Simulation summary

wurtzite AlN (P6_3mc), Be–vacancy defect pair (Be_Al–Va_N), charge +1, spin 1/2, about Cs symmetry, nucleus: N with 4 Al at 1.85 to 1.91 Å, 1.85 Å from the atom with the most spin, mean of 2 alike
functional: HSE06 hybrid DFT
isotropic ¹⁴N hyperfine coupling a: 5.68 MHz
axial ¹⁴N hyperfine coupling b (A∥ = a + 2b): 1.47 MHz
quadrupole coupling eQVzz/h of ¹⁴N: 0.49 MHz
field-gradient asymmetry η: 0.24
net spin on the atom (in its Voronoi cell): 0.027 electrons
net s spin on the atom (in its PAW sphere): 0.002 electrons

hexagonal BN, Al–B defect pair (Al_B–B_N), at the measured lattice, charge +3, spin 1/2, about Cs symmetry, nucleus: N with 3 B at 1.43 to 1.49 Å, 3.17 Å from the atom with the most spin, mean of 2 alike
functional: PBEsol on HSE06 geometries
isotropic ¹⁴N hyperfine coupling a: 1.05 MHz
axial ¹⁴N hyperfine coupling b (A∥ = a + 2b): 1.47 MHz
quadrupole coupling eQVzz/h of ¹⁴N: 0.80 MHz
net spin on the atom (in its Voronoi cell): 0.027 electrons

wurtzite GaN (P6_3mc), Ca–Li defect pair (Ca_Ga–Li_Ga), charge -2, spin 1/2, about Cs symmetry, nucleus: N with 3 Ga at 1.88 to 1.89 Å and 1 Li at 2.00 Å, 3.11 Å from the atom with the most spin, mean of 2 alike
functional: r2SCAN on HSE06 geometries
remark: in a test radical the isotropic part was over 25% off the all-electron value
isotropic ¹⁴N hyperfine coupling a: 3.45 MHz
axial ¹⁴N hyperfine coupling b (A∥ = a + 2b): 1.65 MHz